formula & case & functional & remark & result \\
\hline
clean α-Al2O3(0001) & W atom (in Cl2OW; bonded to O and 2 Cl, and to 2 O of the surface) of reacted WOCl4 (split into Cl2OW (on Al and O) and 2 × Cl (on Al)), coverage = 0.73/nm2 & PBEsol ΔSCF on r2SCAN+rVV10 geometries & not checked against measurements; other products may be lower; less sure, as electrons probably drifted into a level that the hole pulls down; less sure for a transition metal in a compound & W 4f7/2 core-electron binding energy shift (ΔCEBE) from W attached to O and 4 Cl in gaseous WOCl4 -2.10 eV \\
bare (100)-oriented copper surface & W atom (in Cl4W; bonded to 4 Cl, and to 3 Cu of the surface) of the adsorbed product of the step WCl5 → WCl4* + Cl*, coverage = 0.99/nm2 & r2SCAN ΔSCF on r2SCAN+rVV10 geometries & not checked against measurements; may be in another magnetic state; the product may have lower forms; less sure for a transition metal in a compound & shift in W 4f7/2 core ionisation energy (binding energy plus adsorbate-free surface work function) relative to tungsten attached to 6 F in WF6 gas -9.96 eV; tungsten 4f7/2 chemical shift (initial-state part, relative to tungsten bonded to 6 F in WF6 vapour, after adding the work function of the surface without adsorbates) -4.49 eV; final-state (FS) term of the W 4f7/2 CLS (ref. W bound to 6 F in WF6 gas, adsorbate-free surface WF added) -5.47 eV \\
(OH + H)/Ge(100)-(2×1) (one pair per dimer, all OH on one side of the row) & W atom (in F5W; bonded to 5 F, and to O of the surface) of the adsorbed product of the step O-H* + WF6 → O-WF5* + HF, coverage = 0.78/nm2 & HSE06 ΔSCF on r2SCAN+rVV10 geometries & not checked against measurements; the product may have lower forms; less sure, as electrons probably drifted into a level that the hole pulls down; less sure for a transition metal in a compound & W 4f7/2 BE shift from W with 6 bonded F neighbors in WF6 vapor -5.17 eV \\
silanol-terminated SiO2 (α-cristobalite, (101) face) with 4.9 single ≡Si–OH sites per nm² & W atom (in Cl3HW; bonded to H and 3 Cl, and to 2 O of the surface) of the adsorbed product of the step O-WCl4* + AlHMe2 → O-WHCl3* + AlMe2Cl (earlier: WCl5 binds at O-H and loses Cl as HCl), coverage = 0.61/nm2 & HSE06 ΔSCF on r2SCAN+rVV10 geometries & not checked against measurements; the product may have lower forms; less sure, as electrons probably drifted into a level that the hole pulls down; about the mean of a spin-split line; less sure for a transition metal in a compound & W 4f7/2 BE shift from W with 6 bonded F neighbors in WF6 vapor -5.63 eV \\
bare (110)-oriented tantalum surface & W atom (in Cl3W; bonded to 3 Cl, and to 4 Ta of the surface) of the adsorbed product of the step WCl4* → WCl3* + Cl* (earlier: WCl5 dissociates at its bond to Cl), coverage = 0.81/nm2 & RPBE ΔSCF on r2SCAN+rVV10 geometries & not checked against measurements; the product may have lower forms; less sure for a transition metal in a compound & shift in W 4f7/2 core ionisation energy (binding energy plus adsorbate-free surface work function) relative to tungsten attached to 6 F in WF6 gas -9.67 eV \\